{"formula": "D019 WIr3", "sg": "P63/mmc", "case": "Ru substituting for Ir, 1 in 18", "xc": "SOGGA", "density of states N(E) averaged over approximately EF ± 0.4 eV [states/eV per atom]": 0.525}
{"formula": "V11Pt", "sg": "Immm", "case": "(001) surface, 18.7 Å film", "xc": "DFT-HSE06", "work function [eV]": 4.85}
{"formula": "Fe₂Ni₇", "sg": "No. 189", "case": "neutral Ni-on-Fe antisite defect (Ni(Fe)), 27-atom supercell, Ni-rich conditions", "xc": "MACE-MPA-0 (machine-learned potential)", "defect formation enthalpy ΔHf [eV]": 0.11}
{"formula": "AlAsGaSb", "sg": "No. 26", "xc": "DFT-PBEsol", "ΔHf [eV atom⁻¹]": -0.22}
{"formula": "CsFe2P2", "sg": "I4/mmm", "xc": "DFT-HSE06", "density of states N(E) averaged over approximately EF ± 0.4 eV [states/eV per atom]": 0.480}
{"formula": "AuCs₃Ge₄ (100)", "sg": "No. 59", "case": "14.2-Å-thick slab", "xc": "r2SCAN+D3(BJ)", "E_vac − E_CBM [eV]": 1.67}
{"formula": "FLa₂NSe (110)", "sg": "No. 12", "case": "7.6-Å-thick slab", "xc": "PET-MAD-S 1.6 (machine-learned potential)", "remark": "doubtful: the cells may differ in a second way, such as a distortion that only some of them made, so their differences needn't come from the stated change", "γ_surf [J/m2]": 1.13}
{"formula": "N₃ScZr₂ (10-10)", "sg": "No. 164", "case": "11.1-Å-thick slab", "xc": "DFT-HSE06", "remark": "doubtful: it includes the strain energy of another functional's geometry", "γ_surf [J/m2]": 3.11}
{"formula": "SZr₂ (11-20)", "sg": "No. 164", "case": "14.1-Å-thick slab", "xc": "DFT-HSE06", "density of states N(E) averaged over approximately EF ± 0.2 eV [states/eV per atom]": 0.372}
{"formula": "Cd₂Gd (11-20)", "sg": "No. 191", "case": "9.8-Å-thick slab", "xc": "DFT-r2SCAN", "γ_surf [J/m2]": 1.08}
{"formula": "Au₂CoPdSn₄", "sg": "No. 12", "xc": "DFT-HSE06", "remark": "doubtful: it includes the strain energy of another functional's geometry", "ΔHf [eV atom⁻¹]": -0.18}
{"formula": "Au₃Zn (11-20)", "sg": "No. 187", "case": "8.7-Å-thick slab", "xc": "DFT (LDA)", "work function [eV]": 4.76}
{"formula": "AgF₂H (11-20)", "sg": "No. 166", "case": "9.2-Å-thick slab", "xc": "WC", "valence band maximum below the vacuum level [eV]": 5.86}
{"formula": "L12 Rh₃Ta", "case": "substitutional W impurity at the Rh site (W(Rh)), site fraction 1/24", "xc": "OFR2", "remark": "doubtful: it includes the strain energy of another functional's geometry", "energy of substitution [eV]": 1.26}
{"formula": "In₂O₆VZn", "sg": "No. 1", "case": "substitutional F impurity at the O site (F(O)) (site 3 of 6), site fraction 1/18", "xc": "DFT-r2SCAN", "energy of substitution [eV]": -0.79}
{"formula": "Sr2FeAuO6", "sg": "R-3", "case": "(11-20) surface, 8.4 Å film", "xc": "DFT-PBEsol", "remark": "not the ground state", "calculated energy gap [eV]": 0.00}
{"formula": "Ba₂CuO₃", "sg": "No. 71", "case": "substitutional S impurity at the O site (S(O)) (next to 2 Cu), site fraction 1/15", "xc": "DFT-HSE06", "density of states N(E) averaged over approximately EF ± 0.4 eV [states/eV per atom]": 0.105}
{"formula": "ZrMoSe3Te", "sg": "P3m1", "case": "S substituting for Se (site 3 of 3), 1 in 12", "xc": "rVV10", "energy of substitution [eV]": -0.70}
{"formula": "AsO₆PbV", "sg": "No. 149", "xc": "HISS+SOC", "calculated Eg^dir [eV]": 2.031, "hole conductivity effective mass (directional harmonic mean) [m₀]": 0.586}
{"formula": "NiTa₈ (110)", "sg": "No. 139", "case": "13.5-Å-thick slab", "xc": "DFT-r2SCAN", "density of states N(E) averaged over approximately EF ± 0.2 eV [states/eV per atom]": 1.069}
{"formula": "AgCo₈Ni", "sg": "No. 156", "xc": "r2SCAN+rVV10", "remark": "doubtful: it includes the strain energy of another functional's geometry", "ΔHf [eV atom⁻¹]": 0.11}
{"formula": "Fe₃W", "sg": "No. 221", "xc": "vdW-DF2", "calculated energy gap [eV]": 0.00}
{"formula": "AgCu₂Ru", "sg": "No. 156", "xc": "PET-OMat-S (machine-learned potential)", "lowest q = 0 optical phonon frequency ν_opt (minus sign if imaginary) [cm⁻¹]": 59.52}
{"formula": "BiPt₂Sn", "sg": "No. 187", "xc": "SevenNet-l3i5 (machine-learned potential)", "lowest q = 0 optical phonon frequency ν_opt (minus sign if imaginary) [cm⁻¹]": 42.06}
{"formula": "CdC₄N₂H₄Cl₂", "sg": "No. 12", "xc": "HLE17", "calculated largest energy gap near the Fermi level [eV]": 3.189, "calculated ε(lowest unoccupied) − ε(highest occupied) [eV]": 3.189}
{"formula": "Cr₃Mn₂V₃", "sg": "No. 47", "case": "neutral vanadium-site vacancy (v(V)) (site 2 of 3), 32-atom supercell, referenced to the pure elements", "xc": "SevenNet-l3i5 (machine-learned potential)", "defect formation enthalpy ΔHf [eV]": 2.45}
{"formula": "S₈Ta₅", "case": "substitutional Nb impurity at the Ta site (Nb(Ta)) (site 1 of 3) in a sheet, site fraction 1/10", "xc": "DFT-HSE06", "remark": "doubtful: this k-mesh is coarse for a metal", "work function [eV]": 6.06}
{"formula": "Al₄N₃P", "sg": "No. 36", "case": "neutral H interstitial (Hᵢ), 48-atom supercell, referenced to the pure elements", "xc": "DFT-HSE06", "defect formation enthalpy ΔHf [eV]": 1.69}
{"formula": "C₅Si₂TiW₂", "sg": "No. 160", "case": "neutral Si-site vacancy (V(Si)) (site 2 of 2), cell size N_atoms = 40", "xc": "DFT-PBEsol", "density of states N(E) averaged over approximately EF ± 0.4 eV [states/eV per atom]": 0.359}
{"formula": "Te₄Zr₅", "sg": "No. 87", "case": "substitutional N impurity at the Te site (N(Te)), site fraction 1/12", "xc": "r2SCAN+SOC", "density of states N(E) averaged over approximately EF ± 0.4 eV [states/eV per atom]": 0.617}
{"formula": "Ni4PdAg3", "sg": "Fmmm", "xc": "EAM (force field)", "shear sound speed (polycrystalline) [km/s]": 1.950, "Debye temperature from elastic constants [K]": 270.5}
{"formula": "W2MoSeS3Te2", "sg": "Cm", "xc": "r2SCAN+D3(BJ)", "hole conductivity effective mass (directional harmonic mean) [m₀]": 0.863, "mixing energy relative to W₂MoS₄Te₂ and W₂MoSe₄Te₂ in the Cm structure [meV per atom]": -6.577}